Calculations on Nb3SeS5 (space group Cm) with rev-vdW-DF2 yield an alloy formation enthalpy from the R3m parent compounds NbSe2 and NbS2 of -1.461 meV atom⁻¹.